Compound & Symmetry & Case & Theory & Remark & Result & expt. \\
\hline
Hf₂TaS₃Se₃ & P3m1 & neutral S on the Hf site (S_{Hf}) (site 1 of 2), 36-atom supercell, referenced to the pure elements & PET-OMat-S (machine-learned potential) & doubtful: it includes the strain energy of another functional's geometry & formation energy 5.73 eV & - \\
NbW3S6Se2 & P3m1 & - & DFT-LDA & - & density of states within about 0.4 eV of the Fermi level 0.207 states/eV per atom & - \\
CrAsTe & Pca21 & (100) surface, 12.6 Å film & TPSS & - & ionization potential 4.86 eV & - \\
hexagonal TiB₂ & - & - & WC & - & density of states within about 0.4 eV of the Fermi level 0.139 states/eV per atom & - \\
CdAlBiTe (cadmium aluminum bismuth telluride) & Cm & - & HSE06 hybrid DFT & - & calculated band gap 0.56 eV & - \\
GaAl₂As₃ (gallium aluminum arsenide) & P6₃mc & (101̄0) surface, d_slab = 10.4 Å & r2SCAN meta-GGA & - & electron affinity 3.83 eV & - \\
TaMo₃Se₈ (tantalum molybdenum selenide) & Pmm2 & - & r2SCAN+rVV10 & doubtful: it includes the strain energy of another functional's geometry & formation energy -0.79 eV/atom & - \\
HfTiRh₂Si₂ (hafnium titanium rhodium silicide) & Pmn2₁ & - & PET-OMat-S (machine-learned potential) & - & transverse speed of sound in a polycrystal 3.059 km/s; elastic Debye temperature 410.5 K & - \\
MgSc₂Fe intermetallic & P4/mmm & (110) surface, d_slab = 4.4 Å & r2SCAN meta-GGA & - & density of states within about 0.2 eV of the Fermi level 1.180 states/eV per atom; spin polarisation near the Fermi level -36.57 %; largest spin moment on one atom 2.479 μB & - \\
Ba2SnBi2 & Cmc21 & (100) surface, 7.0 Å film & r2SCAN meta-GGA & doubtful & ionization potential 2.90 eV & - \\
Ge₅SeS₅ & P1 & - & r2SCAN meta-GGA & doubtful: it includes the strain energy of another functional's geometry & energy of mixing from Ge5Se6 and Ge5S6 in the C2/m structure 2.915 meV/atom & - \\
ordered FeSi₀.₅Ge₀.₅ & P2₁ & - & r2SCAN+rVV10 & - & magnetic moment 0.60 μB/atom & FeSi0.5Ge0.5 (alloy, cubic FeSi type, P213): saturation moment per atom 0.1 μB (polycrystal, 5 K, spontaneous moment, SQUID magnetometry) \\
LaPdBi₂ intermetallic & C2/m & Sn replacing Bi (Sn_{Bi}) (4-fold site), 1 out of 16 & HSE06 hybrid DFT & doubtful: it includes the strain energy of another functional's geometry & substitution energy -0.06 eV & - \\
Cd₂HgSe₂Te & Imm2 & - & HSE06 hybrid DFT & - & volume 31.1 Å³/atom & - \\
La₂AgBi intermetallic & P4/mmm & Cd replacing Ag (Cd_{Ag}), 1 out of 8 & HSEsol & - & density of states within about 0.4 eV of the Fermi level 0.702 states/eV per atom & - \\
Cs₂MnF₂Cl₄(100) surface & I4/mmm & d_slab = 13.8 Å & PET-OMat-S (machine-learned potential) & - & surface energy 0.08 J/m2 & - \\
2H-CdI2 & P-3m1 & - & r2SCAN+rVV10 & - & lattice constant a 4.254 Å; lattice constant c 6.900 Å; density 5.625 g/cm³; mean distance to the nearest neighbour 3.000 Å; mean spacing of the layers 6.900 Å & a = 4.24 Å (CdI2 type), density 5.67 g/cm³ (α (C6)) \\
Ti₂SnS₄Te₂ & Cm & - & DFT-LDA & - & formation energy -0.87 eV/atom & - \\
InGa₅Te₄S₂ & Cm & - & rVV10 & - & shear modulus (Hill average) 13.53 GPa; Young's modulus (Hill average) 34.18 GPa; Poisson's ratio (Hill average) 0.263 & - \\
SrMoNiP2 & I-4m2 & (100) surface, 3.9 Å film & DFT (PBEsol) & - & magnetic moment 0.36 μB/atom & - \\
Al3NP2 & Imm2 & Ge substituting for N, 1 in 9 & MACE-MPA-0 (machine-learned potential) & - & substitution energy 3.65 eV & - \\
BaFe2H6 & P6/mmm & (10-11) surface, 6.2 Å film & r2SCAN meta-GGA & - & surface energy 0.63 J/m2 & - \\
FeNi₂ intermetallic & - & (001) slab, thickness ≈ 9 Å, Mn substituted for the outermost Fe & DFT (PBEsol) & - & mean distance to the nearest neighbour 2.414 Å; height between the outermost atoms 7.275 Å; distance from a replaced site to the nearest atom of the rest of the film 2.482 Å & - \\
Zr₂VC (zirconium vanadium carbide) & P6₃/mmc & (101̄0) surface, d_slab = 11.1 Å & r2SCAN meta-GGA & doubtful: the cell, or its vacuum, may be too small for this result & surface energy 1.49 J/m2 & - \\
Y₂Nb₃C₄ (yttrium niobium carbide) & C2/m & - & r2SCAN meta-GGA & - & mean distance from Y to its 4 nearest neighbours 2.453 Å & - \\
BaSr₂Ag₆ intermetallic & P6/mmm & neutral Ba on the Sr site (Ba_{Sr}), 27-atom supercell, referenced to the pure elements & r2SCAN meta-GGA & - & formation energy -0.07 eV & - \\
BaMn2Ge2 & I4/mmm & (100) surface, 6.0 Å film & SOGGA & doubtful: it includes the strain energy of another functional's geometry & surface energy 1.20 J/m2 & - \\
Nb₄WCr₃N₄ (niobium tungsten chromium nitride) & Amm2 & neutral N monovacancy (V_{N}) (site 3 of 3), supercell size: 24 atoms & r2SCAN meta-GGA & - & density of states within about 0.4 eV of the Fermi level 0.414 states/eV per atom & - \\
CrPS₄ & C2/m & - & r2SCAN+rVV10 & - & bulk modulus 32 GPa & - \\
Hf5ZrAlAs2 & Amm2 & - & DFT (PBEsol) & - & calculated band gap 0.00 eV & - \\
Ga₂AlAs₃ (gallium aluminum arsenide) & P2₁ & neutral Ga on the Al site (Ga_{Al}), 72-atom supercell, referenced to the pure elements & DFT-LDA & doubtful: it includes the strain energy of another functional's geometry & formation energy 0.33 eV & - \\
RbK2TiCl6 & R-3 & - & r2SCAN meta-GGA & - & volume 31.1 Å³/atom & - \\